Calculated properties

r2SCAN+rVV10//rev-vdW-DF2 gives the reaction SiH4* → SiH3* + H* on Ni/Si-terminated NiSi(111) precovered with 1.9 acac per nm² (1.54 nm² cell, acac: acetylacetonate) (remark: the same calculation in rev-vdW-DF2 missed its lab check on clean surfaces' barriers; the clean surface's cell may differ in width; the clean surface's value is doubtful) an energy of the transition state less that on the clean surface, both relative to the gas of -0.01 eV.
PBEsol + defect scattering theory gives Co(Nb) in Nb (space group Im-3m) (remark: it's magnetic in only some functionals) a residual resistivity in the dilute limit of 2.48 μΩ cm per at.%.
optB88-vdW//r2SCAN+rVV10 predicts that the reaction Hf(NMe2)4 → C8H23HfN4* + H* (by C-H scission; Hf(NMe2)4 = tetrakis(dimethylamido)hafnium) at a full inhibitor layer of thiophene (bound by thiophene → C4H3S* + ½ H2; 4.7 per nm²) on bare copper(111) (supercell area of 1.48 nm²) (remark: not checked against measurements; a product has no bond to the surface, and might desorb; the inhibitors move aside, over an unknown barrier) has a reaction energy (from the separated reactants to the adsorbed products) of 0.63 eV.
ωB97M(2)//PBE0-D3(BJ) predicts that the gas-phase reaction SiH3(OH) → SiH2 + H2O (remark: not checked against measurements) has an activation enthalpy at 298 K (one step) of 334.7 kJ/mol.
scalar-relativistic LDA predicts that an isolated pair of neutral Co and Ir atoms (lowest electronic state found, spin-unrestricted) (remark: unlike r2SCAN's) has a net number of unpaired spins (1.5 Å apart) of 2 and a net number of unpaired spins (2 Å apart) of 4.
r2SCAN-D4//ωB97X-D3(BJ) predicts that the gas-phase dissociative electron attachment e⁻ + MoCp2F → MoCpF⁻ + Cp (remark: not checked against measurements) has a thermochemical threshold energy at 0 K of 2.84 eV.
HSE06-D3(BJ)//r2SCAN+rVV10 gives the reaction O-H* + Ru(cymene)(chd) → O-Ru(cymene)(chd·H)* (Ru(cymene)(chd) = (1,3-cyclohexadiene)(p-cymene)ruthenium) on methylated amorphous SiO2 as a model for SiOCH, with 2.8 Si–CH3 nm⁻² and 1.4 OH nm⁻² (supercell area of 1.45 nm²) (remark: r2SCAN+rVV10 missed its lab check on barriers; a lower path may exist; one patch of a glass that a learned potential made; the slab may have a lower form) an activation barrier (from the adsorbed state) of 1.03 eV and a transition-state energy (relative to the separated reactants) of 0.00 eV.
harmonic transition-state theory on rev-vdW-DF2 predicts that the reaction Ni(tmeda)* → Ni* + tmeda* on Ni-terminated δ-Ni2Si(100) (axes b < a < c) (tmeda: tetramethylethylenediamine) (remark: this method missed its lab check on barriers) has a log10 of the forward rate constant in s⁻¹ (200 °C) of 4.4, a log10 of the forward rate constant in s⁻¹ (300 °C) of 6.0, a log10 of the forward rate constant in s⁻¹ (400 °C) of 7.1 and a log10 of the backward rate constant in s⁻¹ (300 °C, per site at unit coverages) of 6.8.